DFT results

formula	space group	functional	undoped conductivity over relaxation time (a, 600 K) [×10¹⁸ per Ω m s]	undoped conductivity over relaxation time (a, 900 K) [×10¹⁸ per Ω m s]	undoped conductivity over relaxation time (b, 600 K) [×10¹⁸ per Ω m s]	undoped conductivity over relaxation time (b, 900 K) [×10¹⁸ per Ω m s]	undoped conductivity over relaxation time (c, 600 K) [×10¹⁸ per Ω m s]	undoped conductivity over relaxation time (c, 900 K) [×10¹⁸ per Ω m s]
ZrGeTe3Se	Cmc2_1	HSE06 with spin–orbit coupling	0.0017	0.049	0.00094	0.023	0.0014	0.033